Formula, Symmetry, Case, Theory, Result, expt.
Mg2TiVIr2Zn2, P-4m2, 1:1 superlattice, LAK, reflectivity at 589 nm 59.49 %; 589 nm refractive index 3.506; optical extinction coefficient at a wavelength of 589 nm 3.783; 193 nm refractive index 1.134; optical extinction coefficient at a wavelength of 193 nm 2.091, -
Al2PBi, R-3m, -, rMS-RPBEl, reflectivity at 589 nm 53.82 %; 589 nm refractive index 3.919; optical extinction coefficient at a wavelength of 589 nm 3.122; 193 nm refractive index 0.724; optical extinction coefficient at a wavelength of 193 nm 2.517, -
KNbO3, P4mm, -, EV93, reflectivity at 589 nm 18.62 %; 589 nm refractive index 2.518; optical extinction coefficient at a wavelength of 589 nm 0.000; 193 nm refractive index 1.328; optical extinction coefficient at a wavelength of 193 nm 0.454, KNbO3 (Amm2): refractive index 2.33 (at 633 nm)
TaNbPd, P4/mbm, 1:1 superlattice, SCAN, reflectivity at 589 nm 61.61 %; 589 nm refractive index 3.275; 193 nm refractive index 1.424; optical extinction coefficient at a wavelength of 193 nm 2.256, -